First-principles data

We ran PBEsol on In2Cu3ScO6 (C2/m) and found that its E_f is -1.59 eV atom⁻¹.